| Formula | Space group | Case | Method | Remark | Result |
|---|---|---|---|---|---|
| the reaction CHC(O)NC* → CNCO* + CH* on Ru(10-15) | - | - | harmonic transition-state theory on rev-vdW-DF2 | this method missed its lab check on barriers | 200 °C forward rate constant, log10(k/s⁻¹) 5.8; 300 °C forward rate constant, log10(k/s⁻¹) 7.1; 400 °C forward rate constant, log10(k/s⁻¹) 8.0; log10 of the site-normalized backward rate constant in s⁻¹ at unit coverages, 300 °C 1.7 |
| ZnGaInO4 | No. 10 | Os_Ga, cation-ordered structure, total magnetic moment 1 μB for q = +2 and 0 μB for q = +1 | DD-r²SCAN | the spin is unsure; such values missed their lab check | vertical transition energy for radiative electron capture, initial charge state +2 0.60 eV; vertical optical transition energy for electron ionization at q = +1 2.55 eV; vertical PL energy, valence band hole captured by the defect at q = +1 1.53 eV; E_opt (vertical), hole photoionization to the valence band from charge +2 3.48 eV |
| removal of OH from gaseous HfF2(OH) to leave HfF2 | - | - | r²SCAN-D4//ωB97X-D3(BJ) | not checked against measurements; the spin-orbit correction may lower a closed shell slightly too much | ΔE_diss(0 K) 5.71 eV |
| OH-terminated amorphous HfO2 (6.7 OH nm⁻²) | - | reaction Hf(NMe2)4 → HfC8H24N4(H)* (in which the surface's O-H bond parts, with what it took from the surface in brackets; Hf(NMe2)4 = tetrakis(dimethylamido)hafnium) at a full inhibitor layer of (diethylamino)trimethylsilane (bound by SiMe3(NEt2) + H* → SiC3H9* + C4H11N; 2.5 per nm²), less one molecule per cell,, 1.19 nm² slab cell, gas phase at 10 Pa | transition-state theory on HSE06-D3(BJ)//r²SCAN+rVV10 | not checked against measurements; one patch of a glass that a learned potential made; with estimated vibrations | log10 of the first-order rate constant for reaction of the adsorbed species, in s⁻¹, at 250 °C 5.6 |